Computed values

Within r2SCAN meta-GGA, Ba5P (P4/mmm) is found to have a maximum spin moment within an atomic sphere of 0.08 μ_B.
LiMnO(PO4) (P-1) was studied in r²SCAN+U, where its maximum spin moment within an atomic sphere equals 2.43 μ_B.
Within r²SCAN+rVV10, Tl3Y2NpTe6 (C2/m) is found to have a maximum spin moment within an atomic sphere of 3.82 μ_B.
YV2Ir2 (I4/mmm) was studied in r2SCAN meta-GGA, where its maximum spin moment within an atomic sphere equals 0.63 μ_B.
Within r²SCAN+U, Li3Ni3IO8 (R-3m) is found to have a maximum spin moment within an atomic sphere of 1.68 μ_B.
TlGeRuO6 (P312) was studied in r2SCAN meta-GGA, where its maximum spin moment within an atomic sphere equals 1.48 μ_B.
Y2FeNiSi4 (Amm2) was studied in r2SCAN meta-GGA, where its maximum spin moment within an atomic sphere equals 1.47 μ_B.
Within r²SCAN+U, Sr2Cu2CoAlO7 (Ima2) is found to have a maximum spin moment within an atomic sphere of 2.77 μ_B, a splitting between spin-up and spin-down bands averaged over the top 1 eV of filled states of 0.029 eV, a mean spin splitting ⟨ΔE_s⟩ of the empty bands (lowest 1 eV) of 0.006 eV and an energy difference E_non-AM − E_AM between the most stable non-altermagnetic and altermagnetic orders of 1.6 meV per magnetic atom.